## lanthanum indium selenide LaInSe₃ in #62
r2SCAN+rVV10 results
volume: 25 Å³/atom